zinc silicon nitride (ZnSiN₂) (I4̄2d, No. 122) by DD-RSH-CAM -> calculated VBM–CBM gap 5.4 eV
Na-Cu-Bi compound Na₂CuBi (Cmcm, No. 63) by DFT (r2SCAN) -> cell volume per atom 26 A^3/atom
In₃Na₂BrCl₄ (C2/m, No. 12) by DFT (r2SCAN) (remark: doubtful: two programs disagree under PBEsol) -> cell parameter a 13.96 Å
Ca₃Na₃AsSb₂ (P6̄2m, No. 189) by MS1 -> cell volume per atom 28 A^3/atom
V₃ZrC₂N₂ (Pmmm, No. 47) by PET-OMAD-S (machine-learned potential) -> cell volume per atom 10 A^3/atom
Nb₂WAlC₂ (niobium tungsten aluminum carbide) (P6₃mc, No. 186) by DFT (PBEsol) -> DOS within ~0.4 eV of EF 0.392 states/eV per atom, polycrystalline shear modulus in the Voigt-Reuss-Hill approximation 145.7 GPa, VRH-averaged elastic modulus E 361.8 GPa, elastic constant C11 425.9 GPa, elastic constant C12 149.7 GPa, elastic constant C13 142.8 GPa
TaMo2 (P4/mmm) by DFT (PBEsol) -> incompressibility 259 GPa
Cu-Rh-Pt-Al compound CuRhPt₄Al₆ (I4/mmm, No. 139) by HISS -> DOS within ~0.4 eV of EF 0.265 states/eV per atom
Ga₅NP₄ (Imm2, No. 44) by r²SCAN+rVV10 -> cell volume per atom 18 A^3/atom
InAl₂GaAsBi₃ (Pm, No. 6), using the InAl₂GaAsSb₃ cell parameters by DFT (r2SCAN) (remark: without LO-TO splitting) -> ω_max(Γ) 340 cm-1
Pb₃Ge₅ (lead germanide) (Amm2, No. 38), biaxial ε∥ = +2.25%, (010) plane by DFT (r2SCAN) -> cell volume per atom 30 A^3/atom
tetrafluoromethane phase II, under 2 GPa pressure by HSE06+D3 -> lowest zone-center optical phonon frequency (negative if imaginary) 56.01 cm-1
Zr-Pd compound ZrPd₈ (I4/mmm, No. 139) by PET-OMat-S (machine-learned potential) -> cell volume per atom 16 A^3/atom
CdCu₂SiS₂Se₂ (Fmm2, No. 42) by MS2 -> harmonic average of the effective mass of holes over crystal directions 0.484 m_0
InCdSbTe (R3m, No. 160) by SCAN+rVV10 -> calculated VBM–CBM gap 0.2 eV
Na₃KC₄N₄ (Fmm2, No. 42) by vdW-DF3-opt1 (remark: doubtful: the cell and its end members may not have kept one structure) -> mixing energy relative to NaCN and KCN in the Pmmn structure 6.941 meV/atom